Simulation summary

r2SCAN+rVV10 predicts that a neutral nitrogen monovacancy in gadolinium magnesium nitride (Gd₃MgN) [Pm3̄m] (N-rich growth conditions) has a formation energy of 4.10 eV.